{"formula": "NiSi(010) (clean surface, Pnma indexing, b = shortest axis)", "case": "surface Ni atom (bonded to 4 Si, and to Xe of the adsorbate; 0.1 Å above the adsorbate-free surface's top heavy atom) beside reacted XeF2 (split into Xe (on Ni) and 2 × F (on Si)), 0.89 nm⁻² coverage", "xc": "r2SCAN on r2SCAN+rVV10 geometries", "remark": "the thin slab distorts; the surface is metastable, as it has a lower form; other products may be lower", "Bader effective charge of nickel in the ground state [e]": -0.46, "atoms-in-molecules (AIM) charge on Ni with the core vacancy present and its charge counted [e]": -0.06}
{"formula": "bare NiAl(110)", "case": "surface Ni atom (bonded to 6 Al and 4 Ni, and to Br of the adsorbate; 0.2 Å below the adsorbate-free surface's top heavy atom; one of 2 alike) beside adsorbed atomic Br, coverage 1.08 per nm²", "xc": "r2SCAN on r2SCAN+rVV10 geometries", "Bader effective charge of nickel in the ground state [e]": -1.41, "atoms-in-molecules (AIM) charge on Ni with the core vacancy present and its charge counted [e]": -0.63}